DFT results

r²SCAN, with independent particles gives TiNb2C2 in C2/c a film's extinction coefficient k at 365 nm of 2.22 and a film's refractive index n at 365 nm of 2.93.

r²SCAN+U with the gap of HSE06, with independent particles gives SrNi4O8 in R-3m a film's extinction coefficient k at 365 nm of 0.79 and a film's refractive index n at 365 nm of 3.32.

r²SCAN, with independent particles predicts that Hf2Zr2N3 in C2/m has a film's extinction coefficient k at 365 nm of 2.41 and a film's refractive index n at 365 nm of 1.60.

r²SCAN+U with the gap of HSE06, with independent particles predicts that crednerite (CuMnO2) has a film's extinction coefficient k at 365 nm of 0.58 and a film's refractive index n at 365 nm of 2.61.

r²SCAN with the gap of HSE06, with independent particles gives CrAsO4 (chromium arsenate) in Pnma a film's extinction coefficient k at 365 nm of 0.00 and a film's refractive index n at 365 nm of 2.05.

r²SCAN, with independent particles predicts that Hf2CN in R-3m has a film's extinction coefficient k at 365 nm of 1.08 and a film's refractive index n at 365 nm of 2.60.

r²SCAN, with independent particles gives ScNi2Al in Fm-3m a film's extinction coefficient k at 365 nm of 2.11 and a film's refractive index n at 365 nm of 2.28.

r²SCAN with the gap of HSE06, with independent particles predicts that anosovite-type tantalum(V) nitride has a film's extinction coefficient k at 365 nm of 0.73 and a film's refractive index n at 365 nm of 3.76.